Calculated properties

Ba3 Mg1 O1 in Pm-3m, #221; WC; D(E) averaged from about 0.2 eV below to about 0.2 eV above EF 1.015 states/eV per atom